Computed values

formula, case, theory, remark, result
(0001) surface of β-Si₃N₄ with NH₂ and NH coverages of 6.0 and 6.0 nm⁻², "F atom (in F5Mo; bonded to Mo; 2.1 Å above the adsorbate-free surface's top heavy atom; one of 4 alike) of reacted MoF6 (split into F5H2MoN (with NH2 from the slab, with no bond to the surface) and F (on Si)), coverage 0.67 per nm²", r2SCAN ΔSCF on r2SCAN+rVV10 geometries, not checked against measurements; other products may be lower, "F 1s XPS shift due to initial-state effects, relative to Mo-bound F in MoF₆ vapor -2.81 eV"
"hydroxylated monoclinic HfO₂(1̄11) surface (2.3 terminal OH/nm², 2.3 bridging OH/nm²)", "F atom (bonded to Cl, and to Hf of the surface) of intact adsorbed ClF3, coverage 0.76 per nm²", r2SCAN ΔSCF on r2SCAN+rVV10 geometries, "not checked against measurements; partly dissociated, with a bond stretched by over 18%; at best metastable, as a reacted form is lower", "initial-state part of the F 1s shift (relative to F bonded to Cl in gaseous ClF3, 1.71 Å from its heavy neighbour) 0.90 eV"
α-cristobalite SiO₂(101) slab with single (Q3) silanols at a coverage of 4.9 nm⁻², "F atom (in F5W; bonded to W; accepting an H bond from O; one of 5 alike) of the adsorbed product of the step O-H* + WF6 → O-WF5* + HF, coverage 0.61 per nm²", r2SCAN ΔSCF on r2SCAN+rVV10 geometries, not checked against measurements; the product may have lower forms, "F 1s XPS shift due to initial-state effects, relative to W-bound F in WF₆ vapor -0.45 eV"
adsorbate-free Ir(111), "F atom (bonded to Mo; F-Mo 1.86 Å) of intact adsorbed MoF6, coverage 0.98 per nm²", r2SCAN ΔSCF on r2SCAN+rVV10 geometries, "not checked against measurements; partly dissociated, with a bond stretched by over 18%", "initial-state F 1s chemical shift referenced to Mo-bonded F in the free MoF₆ molecule, after adding the surface's pre-adsorption work function -1.96 eV"